1. As3 Ga1 In5 N3 (P31m): PBE density of states within about 0.4 eV of the Fermi level 0.217 states/eV per atom
2. W2MoSi6 (C2/m), neutral Si vacancy (next to 3 Mo, 5 Si and 2 W), 27-atom cell: PBEsol density of states within about 0.4 eV of the Fermi level 0.353 states/eV per atom